Calculated properties

crystal; space group; functional; mean Bader charge (Ni) [e]; mean Bader charge (Ga) [e]; mean Bader charge (Sb) [e]
Ni8GaSb2; C2/m, monoclinic; r²SCAN; -0.11; 0.40; 0.24